Calculated properties

## tetragonal Ba2F2BrCl in P4mm, Se_Cl, substituted fraction x = 1/4
MACE-MPA-0+D3(BJ) (machine-learned potential) results
substitutional energy: 2.76 eV

## KYF4, (11-20) slab, around 8 Å in thickness, indices relative to the ordered structure's axes, outermost K exchanged for Rb
HSE06@PBE results
conduction band minimum below the vacuum level: 0.91 eV

## monoclinic InGa3Al2N6 in Pm, neutral Vac_N (site 4 of 6), 24-atom supercell
AM05 results
remark: doubtful
total magnetic moment per cell: 0.000 Bohr magnetons
max. atomic spin moment m_s: 0.000 Bohr magnetons

## MnSb2F12, Sn_Sb in a sheet, x_Sn = 25%
DFT-HSE06 results
remark: doubtful
conduction band minimum below the vacuum level: 9.05 eV

## tetragonal Ga2S2Te in I4_1md, neutral Vac_S, 40-atom host supercell, chemical potentials taken from the elemental phases
DFT-r2SCAN results
formation energy E_f: 2.61 eV

## hexagonal Ti3Al in P6_3/mmc, neutral Vac_Al, 24-atom supercell
DFT-PBEsol results
avg. 1NN radial relaxation around the defect (+ outward, − inward): 0.017 angstrom
largest atomic shift in the host crystal: 0.023 angstrom

## orthorhombic TaMo4 (0 1 0) surface in Fmmm, 6.8 Å thick layer
DFT-PBE results
work function φ: 4.71 eV

## rock-salt InP (0 0 1) surface, 10.9 Å thick layer
DFT-PBEsol results
mean NN distance: 2.683 angstrom
extent of the slab's atomic coordinates along the surface normal: 8.296 angstrom
shortest nearest-neighbor distance: 2.678 angstrom

## Bi2CoAlO6 in Pmm2, neutral O vacancy (next to 2 Al), 30-atom cell
rev-vdW-DF2 results
remark: not the ground state
total magnetic moment per cell: 10 Bohr magnetons
max. atomic spin moment m_s: 2.641 Bohr magnetons

## hexagonal LiBC (11-20) surface in P6_3/mmc, 6.9 Å thick layer
DFT-r2SCAN results
remark: doubtful: it includes the strain energy of another functional's geometry
E_surf: 2.85 J m⁻²

## B1 PbSe (0 0 1) surface, 9.3 Å thick layer
DFT-r2SCAN results
mean NN distance: 2.988 angstrom
extent of the slab's atomic coordinates along the surface normal: 6.037 angstrom
shortest nearest-neighbor distance: 2.957 angstrom

## BiSb in R3m, (11-20) surface, 4.5 Å film
LAK results
VBM depth below vacuum: 4.44 eV